Calculated properties

formula & space group & case & theory & result & measured \\
\hline
Sr6InAl2 & Immm & - & r2SCAN meta-GGA & formation energy -0.2 eV per atom & - \\
ZrZnMgO₄ & Imma & - & r2SCAN meta-GGA & incompressibility 153 GPa & - \\
Bi₂Y₆SbTe₃ & C2/m & - & r2SCAN+rVV10 & CIELAB lightness 63; color coordinate a* -2; b* coordinate in CIELAB colour space -4; chroma C* 5 & - \\
Cs₂Ru(NO)Cl₅·2H₂O & P2₁/c & - & r2SCAN meta-GGA & valence-band separation Ev1 − Ev2 0.00 eV & - \\
PtPd₃Si₄ & Pm & - & r2SCAN meta-GGA & modulus of rigidity (G) 73.3 GPa; Young's modulus (Y) 192 GPa; Poisson coefficient 0.31; D_calc 8.76 g/cm³; modulus of hydrostatic compression 169 GPa; AU 0.56 & - \\
Zr2MnAl & P4/mmm & - & r2SCAN meta-GGA & plasma frequency ωp 2.93 eV; rms band velocity at the Fermi level 3.41 ×10⁵ m/s; resistivity–mean free path product (ρλ) 21.7 ×10⁻¹⁶ Ω m²; ωp,min 1.90 eV; ωp,max 3.33 eV; product of resistivity and electron mean free path along the most favourable axis 16.8 ×10⁻¹⁶ Ω m² & - \\
Al₂Ga₄Zn₃ & P3m1 & - & r2SCAN meta-GGA & imaginary part of the interband dielectric function at 3 eV 3.7; imaginary part of the interband dielectric function at 5 eV 0.92 & - \\
sabinaite (Na₄Zr₂TiO₁₆C₄) & - & - & r2SCAN meta-GGA & formation energy -2.4 eV per atom & - \\
P₁₁I₃ & Cm & - & r2SCAN+rVV10 & volume 26 A^3/atom & - \\
In₉Pt₂Ba & P6/mmm & - & r2SCAN meta-GGA & imaginary part of the interband dielectric function at 3 eV 11; imaginary part of the interband dielectric function at 5 eV 4.7 & - \\
SnZnSm & P6₃/mmc & - & r2SCAN meta-GGA & stiffness coefficient c11 149 GPa; stiffness coefficient c12 43.7 GPa; stiffness coefficient c13 43.8 GPa; stiffness coefficient c33 84.6 GPa; stiffness coefficient c44 59.7 GPa & - \\
Cs₂HAsO₄·2H₂O & P2₁/c & - & r2SCAN with spin–orbit coupling & valence-band spin splitting 0.00 meV; spin-splitting parameter α of the valence band 0.00 eV Å; energy separation of the spin-split conduction bands 0.00 meV; conduction-band spin-splitting constant α 0.00 eV Å & - \\
SnNb₄C₂As & P6̄m2 & Sn-119 Mossbauer data & r2SCAN meta-GGA & Sn Mössbauer shift δ (w.r.t. CaSnO₃ or SnO₂) 1.99 mm/s; QS(Sn) 2.19 mm/s; main component Vzz of the EFG tensor at Sn -26.4 ×10²¹ V/m²; asymmetry parameter of the electric field gradient at Sn 0.00 & - \\
Ag₂O & Ibam & - & r2SCAN shifted to the HSE06 gap & na(589 nm) 2.83; refractive index along the b axis at 589 nm 2.99; real part of the refractive index for E ∥ c at 589 nm 3.39 & Ag2O (Pn-3m): refractive index = 2.7 \\
IrCoTiHf & F4̄3m & - & r2SCAN meta-GGA & density of states at the Fermi energy including spin-orbit interaction 0.57 per eV per atom; SOC-corrected cohesive energy 6.14 eV per atom & - \\
Ir₂ZrHfSb₂ & Pm & - & r2SCAN meta-GGA & average net Bader charge per Hf atom 1.77 e; average net Bader charge per Zr atom 1.71 e; average net Bader charge per Ir atom -1.73 e; average net Bader charge per Sb atom -0.01 e & - \\